Computed values

Crystal; Symmetry; Theory; Result
Lu₂SbTe; Fd3̄m, cubic; DFT (PBEsol); density of states within about 0.4 eV of the Fermi level 0.368 states/eV per atom
Al₂B₄As₃PSb₂; Cm, monoclinic; DFT (PBEsol); volume 17.7 Å³ per atom